Computed values

aluminum nitride, Zn at the Al position adjacent to Zr at the Al position, charge +1, spin 1/2, about Cs symmetry, nucleus: Al with 4 N at 1.87 to 1.90 Å, 1.9 Å from the atom with the most spin / HSE06 (remark: the isotropic part lacks core polarization) / principal ²⁷Al hyperfine value (smallest in size): -22.3 MHz / principal ²⁷Al hyperfine value (middle in size): -25.1 MHz / principal ²⁷Al hyperfine value (largest in size): -25.8 MHz
hydroxylated α-cristobalite SiO2(101) (single silanols, 4.9 OH/nm²), band of the Si-O stretch of OH bonded to Si (mixed with the bend of OH bonded to Si; motion of the slab's own bonds; 6 modes per cell) at the reacting site before the step Ru(chd)(CO)3 → Ru(chd)(CO)2* + CO (chd = 1,3-cyclohexadiene), 1.6 nm² surface cell / r2SCAN+rVV10 (remark: such values missed their lab check in r2SCAN+rVV10) / harmonic wavenumber of the band's lowest mode: 890 cm-1 / harmonic wavenumber of the band's highest mode: 956 cm-1 / harmonic wavenumber (as seen by a field normal to the surface): 919 cm-1 / harmonic wavenumber (as seen by a field parallel to the surface): 914 cm-1
Si(111), with one CH3 on each top Si atom, etch step (*Si)3Si(CH3) + HF(g) + H2O(g) → (*Si)2SiF(CH3) + *SiH + H2O(g) (HF breaking the Si-Si back bond, with H2O as the proton's relay), 1.15 nm² cell / RPBE//r2SCAN+rVV10 (remark: not checked against measurements; a better way to the gas may need less) / desorption energy of the gaseous product: -0.04 eV
unpassivated germanium (100) in the p(2×2) tilted-dimer structure, N atom (in C6H18HfN3; bonded to 2 C and Hf, and to Ge of the surface) of the adsorbed product of the step Hf(NMe2)3* → Hf(NMe2)2* + NMe2* (earlier: Hf(NMe2)4 dissociates at its bond to NMe2), adsorbed at an areal density of 0.78/nm² / r2SCAN ΔSCF on r2SCAN+rVV10 geometries (remark: its lab check passed, but had no case like this; the product may have lower forms) / core-level N 1s binding energy (from the vacuum level of the adsorbate-free surface, calibrated to one measured line): 404.27 eV
monoclinic hafnium oxide (P21/c), C at the O position adjacent to Cu in an interstitial position, q = -1, 4-fold coordinated O site, host O–Hf bond lengths 2.14–2.25 Å / r²SCAN / Bader charge of O (one atom 5.0 Å from the defect's centre): -1.30 e
amorphous ternary oxide containing indium and zinc in a mole ratio of 5 to 1, O atom (bonded to 2 In and 2 Zn at 2.05 to 2.18 Å), defect-free quenched configuration #6 / r2SCAN with semicore states (remark: such values missed their lab check; a learned potential made the glass) / quadrupole coupling C_Q of ¹⁷O: -1.72 MHz
ruthenium (P63/mmc), N in an interstitial position adjacent to a lattice vacancy / r2SCAN + defect scattering theory / residual resistivity in the dilute limit (averaged over directions): 9.65 μΩ cm per at.% / residual resistivity in the dilute limit (along a): 10.3 μΩ cm per at.% / residual resistivity in the dilute limit (along c): 8.37 μΩ cm per at.%
HfS2 in space group P-3m1 doped to 3.1×10²⁰ cm⁻³ with Ta on the Hf sublattice (2.08% of sites), bulk layered material, ordered neutral dopants, lattice constants fixed at pristine r2SCAN+rVV10 values, SOC neglected / r2SCAN on r2SCAN+rVV10 geometries (remark: not checked against measurements; its carriers are neither clearly free nor bound) / calculated mean energy of the majority-spin impurity band in the gap (above the valence band edge): 1.26 eV / calculated bottom of the majority-spin impurity band in the gap (above the valence band edge): 1.18 eV / calculated top of the majority-spin impurity band in the gap (above the valence band edge): 1.40 eV / filling of the majority-spin impurity band in the gap: 71 % / share on Ta of the majority-spin impurity band in the gap: 38 % / share on Ta's neighbors of the majority-spin impurity band in the gap: 12 %
hydroxylated β-Ga2O3(010), with 5.8 terminal OH and 5.8 bridging OH per nm², after adsorbing 2.9 HF per nm², removal of one surface atom as GaF3(g), 1.37 nm² cell / HSE06//r2SCAN+rVV10 (remark: not checked against measurements; an upper bound; the starting surface has a lower form) / removal energy (at the easiest site found, with any ligands taken from the surface): 4.60 eV
HF2⁻-induced cleavage of the Si-C bond of Si(OH)3-C2H5 in water (cluster model of an as-deposited or plasma-treated low-k film), 3 additional explicit H₂O, etchant at 1 mol L⁻¹, associative reaction path / DLPNO-CCSD(T)/CBS//B3LYP-D4 plus ωB97M-V/SMD solvation (remark: this method missed its lab check) / Gibbs energy barrier at 25 °C (largest rise from the reactants or any minimum reached first): 162.5 kJ/mol / log10 of the Eyring rate per bond in s⁻¹ (25 °C, 1 mol/L of etchant): -15.7
La2O3(0001) (hexagonal, hydroxylated, 10.0 OH/nm²), Cl atom (in Cl2HSi; bonded to Si; accepting an H bond from O; one of 2 alike) of reacted SiHCl3 (split into Cl2HSi (on O) and Cl (on La)), adsorbed at an areal density of 0.83/nm² / HSE06 ΔSCF on r2SCAN+rVV10 geometries (remark: its lab check passed, but had no case like this; one of several forms of this termination; the surface is metastable, as it has a lower form; other products may be lower; a little less sure, as it converged slowly) / core-level Cl 2p3/2 binding energy (from the vacuum level of the adsorbate-free surface, calibrated to one measured line): 204.01 eV
gallium nitride, Sc at the Ga position adjacent to a Ga-site vacancy, charge 0, spin 3/2, about Cs symmetry, nucleus: Ga with 4 N at 1.93 to 1.95 Å, 3.89 Å from the atom with the most spin / DD-PBE0 on HSE06 geometries / quadrupole coupling eQVzz/h of ⁶⁹Ga: 9.55 MHz / net spin on the atom (in its Voronoi cell): -0.001 electrons